Simulation summary

Q: What does r2SCAN meta-GGA give for Al2B (R-3m, no. 166)?
A: The basal-plane resistivity due to electron-phonon scattering at 300 K is 4.695 μΩ-cm, the 300 K lattice-scattering resistivity along c is 6.429 μΩ-cm, the λe-ph is 0.512 and the electron mean free path at 300 K is 15.14 nm.

Task: estimate the WC result for Mn2CoAl (F-43m, no. 216) (strained +4.5% in shear between [110] and [001]) (remark: doubtful: the run may have ended in a false, metastable or unconverged electronic or spin state).
Answer: largest local spin magnetic moment μ_spin 3.169 Bohr magnetons

Task: estimate the r2SCAN meta-GGA result for CsKHgO2 (I4mm, no. 107).
Answer: hole effective mass mh* harmonically averaged over directions 1.703 m_0

Q: What does DFT-LDA give for ZrSnTi2Te8 (C2/m)?
A: The D(E) averaged from about 0.4 eV below to about 0.4 eV above EF is 0.536 states/eV per atom.

Task: estimate the DFT (PBEsol) result for Zr2Fe (Cmcm, no. 63) (remark: without LO-TO splitting).
Answer: highest-frequency Γ mode without LO–TO splitting 243 cm^-1

Task: estimate the HSE06+D3(BJ) result for VS2 (P63mc, no. 186) (remark: doubtful).
Answer: formation enthalpy -1.11 eV per atom

Q: What does r2SCAN meta-GGA give for In4AlPAs4 (Imm2, no. 44) (uniaxial [100] strain of +3%)?
A: The calculated minimum direct band gap is 0.533 eV.

Q: What does r2SCAN meta-GGA give for InAl3As4 (Cm)?
A: The volume per atom is 24.1 Å3/atom.